Formula  Space group  Case  Method  Transition level above valence band (+1/0) [eV]  Transition level below conduction band (+1/0) [eV]
Sr2ZnN2  I4/mmm  Sr on Zn's site  DD-RSH-CAM  0.81  1.18